Simulation summary

crystal & symmetry & functional & free-carrier plasma energy without interband screening [eV] & lowest plasmon frequency [eV] & plasmonic quality factor −ε$_1$/ε$_2$ at 633 nm & solar absorptance of an opaque sample [%] & daylight transmittance of a 10 nm film [%] & hyperbolic spectral bandwidth Δ(ħω) [eV] \\
\hline
NbV2W2 & R-3m & r2SCAN & 5.63 & 15.31 & 0.08 & 35 & 17 & 0.00 \\